First-principles data

Calculations on Ta3Ru3GeSi2 in P-62m (lattice parameters set to Hf3Ru3GeSi2 values) with DFT (r2SCAN) yield a mean distance to the nearest neighbour of 2.581 Å and a mean distance from the Ta site to its 11 nearest neighbours of 2.881 Å. With DFT (r2SCAN), we obtain for Fr2CuCl5 in P4/mmm (-1.5% biaxial strain in the (001) plane) a volume of 33.7 Å³/atom. With DFT (r2SCAN), we obtain for PbCdSnS3 in P3m1 a mean electron effective mass of 0.27 m_e. With DFT (LDA), we obtain for Ca2MgTe3 in Immm a bulk modulus of 48 GPa.